DFT results

monoclinic AlPSe$_{3}$ [C2/m, monoclinic]; rVV10; calculated density: 3.736 g/cm³; average nearest-neighbor distance: 2.406 Å; unit cell dimension a: 17.08 Å; b-axis length: 3.524 Å; cell length c: 10.03 Å; interaxial angle β in the conventional cell: 119.8 deg
K4OI2 [I4/mmm]; PBEsol; calculated density: 2.972 g/cm³; average nearest-neighbor distance: 2.863 Å; unit cell dimension a: 5.242 Å; cell length c: 17.33 Å; average K-site bond length (first coordination sphere): 2.598 Å